Calculated properties

[a fit to the RPA's screening (on r2SCAN's bands)] NaH2S(SeH) (Cc, #9): inverse screening length μ = 1.12 Å⁻¹
[r2SCAN meta-GGA] CsTaI6 (R-3): calculated density = 5.08 g/cc, ΔE vs. competing phases = 13 meV atom⁻¹, cohesive energy (E_coh) = 2.90 eV per atom
[r2SCAN, with a core hole] CaIrSn (P-62m, #189), element: Ir: average Ir 4f7/2 core-electron binding energy (CEBE) in the core-hole approach = 59.20 eV, maximum Ir 4f7/2 BE difference between sites = 0.46 eV
[r2SCAN+rVV10] KNaBe2F6 (P1, #1): calculated density = 2.32 g/cc, cohesive energy (E_coh) = 4.87 eV per atom
[r2SCAN meta-GGA] LiP3S2 (P-3m1, #164): calculated bandgap = 0.00 eV
[HSE06 hybrid DFT] TlLaO2 (R-3m, #166): calculated smallest valence-to-conduction band separation at the same k-point = 2.76 eV, calculated E_gap with SO coupling = 2.63 eV, calculated density = 8.04 g/cc, ΔE vs. competing phases = 129 meV atom⁻¹
[r2SCAN meta-GGA] LiBaAuBiP (P4/nmm, #129): 300 K resistivity of 8-nm-wide square nanowires calculated with the r²SCAN functional = 53.2 μΩ cm
[r2SCAN meta-GGA] CeIr (Cmcm, #63): intrinsic resistivity at 300 K = 17.1 μΩ cm
[r2SCAN+rVV10] SrSb2 (P2_1/m, #11): mean atomic volume = 31.8 Å³/atom
[r2SCAN meta-GGA] YNiSi3 (Cmmm): width of the spectral range with hyperbolic behavior = 0.00 eV, CIE 1976 a,b chroma = 0.00, perceptual lightness L* = 77, a* (CIE 1976 L*a*b*) = 0.00, b* color value (+ yellow, − blue) = 0.00, lowest principal plasma energy = 2.59 eV
[rev-vdW-DF2] beta-In2Se3 (R-3m, #166): magnetization M = 0.00 μB per atom
[PBEsol, Reuss's bound at 300 K] TiRh5Ir4 (R-3m): Reuss lower bound on the bulk modulus at room temperature from GGA-PBEsol = 304 GPa